monoclinic ordered MgSn0.5Ge0.5N2 [Pc], Cu_Mg (site 1 of 2), Cu doping level: 25% by PBEsol+D3(BJ) → total spin moment per cell 1 μB, highest spin magnetic moment among all atomic sites 0.456 μB
orthorhombic SeSnSrTe [Pmm2], neutral Sn_Te, supercell size: 32 atoms by r²SCAN+rVV10 (remark: doubtful: the moment doesn't fit the electron count, so bands are partly filled on this k-mesh) → total spin moment per cell 1 μB, highest spin magnetic moment among all atomic sites 0.407 μB
cubic F3FrMn [Pm-3m], Fe_Mn, site fraction 1/6 by PBEsol → total spin moment per cell 1 μB, highest spin magnetic moment among all atomic sites 4.336 μB
monoclinic ordered W0.5Mo0.5S0.5Se1.5 [P2/m], Bi_Se (site 3 of 3), site fraction 1/12 by LDA (remark: doubtful: the moment doesn't fit the electron count, so bands are partly filled on this k-mesh) → total spin moment per cell 0.710 μB, highest spin magnetic moment among all atomic sites 0.092 μB